Calculated properties

TiS3 in P21/m, P on S's site, site 2e at 0.03 0.25 0.82; r2SCAN+rVV10 with HSE06 band edges; ZPL of the conduction-band-to-defect transition (initial charge state 0): 0.56 eV; E$_{rel}$ (e⁻ capture at q = 0): 0.24 eV; ⟨ħω⟩ (e⁻ capture, initial q = 0): 35 meV; lower bound on the electron–phonon coupling strength (Huang–Rhys S) for electron capture at defect charge 0: 6.8; classical NMP barrier (e⁻ capture, initial charge state 0): 0.11 eV; PL peak position for radiative electron capture by the 0 charge state: 0.33 eV
TiSn2O4 in P42/mbc, In on Sn's site; r2SCAN with HSE06 band edges; ZPL of the conduction-band-to-defect transition (initial charge state 0): 1.11 eV; E$_{rel}$ (e⁻ capture at q = 0): 0.61 eV; ⟨ħω⟩ (e⁻ capture, initial q = 0): 46 meV; lower bound on the electron–phonon coupling strength (Huang–Rhys S) for electron capture at defect charge 0: 13.3; classical NMP barrier (e⁻ capture, initial charge state 0): 0.10 eV; PL peak position for radiative electron capture by the 0 charge state: 0.50 eV
corundum-type In$_{2}$S$_{3}$, v$_\text{In}$; r2SCAN with HSE06 band edges; ZPL of the conduction-band-to-defect transition (initial charge state +3): 0.73 eV; E$_{rel}$ (e⁻ capture at q = +3): 1.34 eV; ⟨ħω⟩ (e⁻ capture, initial q = +3): 17 meV; lower bound on the electron–phonon coupling strength (Huang–Rhys S) for electron capture at defect charge +3: 79.3; classical NMP barrier (e⁻ capture, initial charge state +3): 0.07 eV
Nb$_{2}$O$_{5}$ in P1, No. 1, F$_\text{O}$, position 1a, x/a = 0.86, y/b = 0.31, z/c = 0.41; r2SCAN with HSE06 band edges (remark: further charges may be stable); no-phonon line energy for hole trapping by the defect in charge state 0: 2.59 eV; lattice relaxation energy for hole capture by the 0 charge state: 0.78 eV; average vibrational quantum for hole capture by a center of charge 0: 86 meV; lower limit on the Huang–Rhys factor for hole capture by a center of charge 0: 9.1; classical NMP hole-capture barrier (initial charge state 0): 1.04 eV; PL band maximum ħω_max for radiative capture of a VBM hole in charge state 0: 1.81 eV
cubic O$_{3}$Y$_{2}$ in Ia$\bar{3}$, No. 206, Zn$_\text{Y}$, on the 24d position, fractional coordinates 0.28, 0, 0.25; r2SCAN with HSE06 band edges; ZPL of the conduction-band-to-defect transition (initial charge state 0): 4.22 eV; E$_{rel}$ (e⁻ capture at q = 0): 1.06 eV; ⟨ħω⟩ (e⁻ capture, initial q = 0): 49 meV; lower bound on the electron–phonon coupling strength (Huang–Rhys S) for electron capture at defect charge 0: 21.6; classical NMP barrier (e⁻ capture, initial charge state 0): 2.38 eV; PL peak position for radiative electron capture by the 0 charge state: 3.17 eV
Zr3SiO8 in I-42m, O vacancy, site 8i at 0.2 0.2 0.42; r2SCAN with HSE06 band edges; no-phonon line energy for hole trapping by the defect in charge state 0: 3.57 eV; lattice relaxation energy for hole capture by the 0 charge state: 1.54 eV; average vibrational quantum for hole capture by a center of charge 0: 57 meV; lower limit on the Huang–Rhys factor for hole capture by a center of charge 0: 27.0; classical NMP hole-capture barrier (initial charge state 0): 0.67 eV; PL band maximum ħω_max for radiative capture of a VBM hole in charge state 0: 2.03 eV
Bi$_{2}$O$_{5}$Sr$_{2}$ in P2$_{1}$/m, No. 11, Sn$_\text{Bi}$, on the 2e position, fractional coordinates 0.62, 0.25, 0.04; r2SCAN with HSE06 band edges; no-phonon line energy for hole trapping by the defect in charge state -1: 1.66 eV; lattice relaxation energy for hole capture by the -1 charge state: 0.58 eV; average vibrational quantum for hole capture by a center of charge -1: 47 meV; lower limit on the Huang–Rhys factor for hole capture by a center of charge -1: 12.3; classical NMP hole-capture barrier (initial charge state -1): 0.51 eV; PL band maximum ħω_max for radiative capture of a VBM hole in charge state -1: 1.08 eV
LaOPZn in P4/nmm, No. 129, Ni$_\text{Zn}$; r2SCAN with HSE06 band edges (remark: further charges may be stable); no-phonon line energy for hole trapping by the defect in charge state -1: 0.80 eV; lattice relaxation energy for hole capture by the -1 charge state: 0.25 eV; average vibrational quantum for hole capture by a center of charge -1: 25 meV; lower limit on the Huang–Rhys factor for hole capture by a center of charge -1: 10.0; classical NMP hole-capture barrier (initial charge state -1): 0.31 eV; PL band maximum ħω_max for radiative capture of a VBM hole in charge state -1: 0.55 eV